HSEsol gives intermetallic Pd3AuSn6 in R-3m an atomic volume of 21 A^3/atom.
GGA-PBEsol gives SrCuMnGe2 in I-4m2 a ΔE_f of -0.3 eV per atom.
SevenNet-0 (machine-learned potential) predicts that IrAsF6 in R-3 (remark: without LO-TO splitting) has a top zone-centre optical mode of 547 cm⁻¹.
GGA-PBEsol predicts that Zr4Ti2BSb2 in Amm2 (+2% biaxial strain in the (100) plane) has an electronic density of states near the Fermi level (within about 0.2 eV) of 0.440 states/eV per atom, an elastic strain energy of 9.899 meV per atom and a mean biaxial stress (tension positive) of 4.258 GPa.
PET-OMat-S (machine-learned potential) predicts that Pb3Cu2Zn2P4 in P-3m1 has an elastic tensor component C44 of 27.26 GPa, a polycrystalline Poisson's ratio ν (Hill average) of 0.300, a polycrystalline P-wave velocity of 3.815 km/s, a v_t (polycrystal) of 2.041 km/s and a Debye temperature from elastic wave velocities of 247.6 K.
SevenNet-0 (machine-learned potential) predicts that the vanadium chromium boride VCrB2 in Cm has an atomic volume of 9 A^3/atom.
LDA gives Mn4SiC2As in P-6m2 (remark: not the ground state; doubtful) an incompressibility of 205 GPa.
r²SCAN+rVV10 predicts that MoTlOCl4 in C2 (uniaxially strained by +3% along [001]) has a maximum site-projected spin moment of 0.839 μ_B, an elastic strain energy of 1.841 meV per atom and a uniaxial stress (tension positive) of 0.886 GPa.
mBEEF gives the palladium carbide Pd2C in I4/mcm (fixed Pd2B cell) an electronic density of states near the Fermi level (within about 0.2 eV) of 0.440 states/eV per atom.
PBE+U predicts that the lithium chromium oxide LiCr11O17 in R3m has a ΔE_f of -2.2 eV per atom.
r²SCAN+rVV10 gives the titanium zirconium molybdenum sulfide Ti2ZrMoS8 in P2/m (uniaxially strained by -1.5% along [100]) a net spin moment of 0.1 μB per atom.
HSE06 gives Ba3Cu6SiGe2 in C2/m (C2/m order with 56% unlike pairs) a calculated VBM–CBM gap of 0.0 eV.